monoclinic As2Se3 (space group P21/c) by PBE0@PBE → computed Eg^dir 2.986 eV [experimental value: As2Se3 (phase not stated): smallest direct gap 2.2 eV (single crystal, optical absorption and photoconduction)]